LDA gives a neutral Al vacancy (VAl) (site 2 of 2) in Ga4Al3As7 [C2] (pure-element reservoirs, 56-atom supercell) (remark: doubtful: it includes the strain energy of another functional's geometry) an energy of formation of 3.9 eV.
r²SCAN gives a neutral Cu interstitial in Ba3NiSb2O9 [P-3m1] (30-atom cell, from the pure elements) an energy of formation of 3.5 eV.
PBEsol gives a neutral Kr interstitial in Sr6N2BiSb [Fm-3m] (30-atom cell, from the pure elements) an energy of formation of 4.3 eV.
HSE06 gives a neutral O vacancy (next to 1 Fe) in Sr4RuFeO8 [Cmmm] (28-atom cell, from the pure elements) (remark: doubtful: it includes the strain energy of another functional's geometry) an energy of formation of 2.6 eV.
MACE-MPA-0 (machine-learned potential) predicts that a neutral Sn vacancy (VSn) (site 1 of 2) in Sn2F3Cl [P213] (pure-element reservoirs, 24-atom supercell) has an energy of formation of 2.1 eV.
LDA gives a neutral Ti vacancy (VTi) in TiAl2 [I4/mmm] (Ti-rich limit, 27-atom supercell) (remark: doubtful: it includes the strain energy of another functional's geometry) an energy of formation of 1.9 eV.
HSE06 gives a neutral Pd vacancy (VPd) (site 3 of 5) in ScPd14Zn [P4/mmm] (pure-element reservoirs, 32-atom supercell) (remark: doubtful: it includes the strain energy of another functional's geometry) an energy of formation of 1.5 eV.
PBEsol gives a neutral native Ge interstitial (Ge_i) in La2ScGe2 [P4/mbm] (pure-element reservoirs, 30-atom supercell) an energy of formation of -0.4 eV.
vdW-DF2 gives a neutral As-on-Ga antisite (site 3 of 4) in Ga2Al2N3As [Cm] (32-atom cell, from the pure elements) (remark: doubtful: it includes the strain energy of another functional's geometry) an energy of formation of 2.5 eV.
PBEsol predicts that a neutral Nb vacancy (site 3 of 3) in TiNb5Mo6 [Immm] (24-atom cell, from the pure elements) has an energy of formation of 4.5 eV.
HSE06 gives a neutral native In interstitial (In_i) in InAl4As4Sb [R3m] (pure-element reservoirs, 40-atom supercell) (remark: doubtful: it includes the strain energy of another functional's geometry) an energy of formation of 3.6 eV.
r²SCAN gives a neutral Al vacancy (VAl) in HfAuAl [P-6m2] (pure-element reservoirs, 36-atom supercell) an energy of formation of 2.6 eV.
WC gives the neutral H interstitial (H_i) in FeCo2PtN [P4/mmm] (pure-element reservoirs, 30-atom supercell) (remark: doubtful: it includes the strain energy of another functional's geometry) an energy of formation of -0.1 eV.
r²SCAN predicts that a neutral Ge-on-As antisite defect (GeAs) in La4GeAsS2 [P2/m] (pure-element reservoirs, 32-atom supercell) has an energy of formation of 1.9 eV.
r²SCAN gives a neutral Sn-on-Si antisite defect (SnSi) (site 5 of 5) in SnSi5C2Ge4 [P1] (pure-element reservoirs, 24-atom supercell) an energy of formation of 0.9 eV.
SevenNet-l3i5 (machine-learned potential) predicts that a neutral Br vacancy (VBr) in Na2HOBr [P21/m] (pure-element reservoirs, 30-atom supercell) has an energy of formation of 2.7 eV.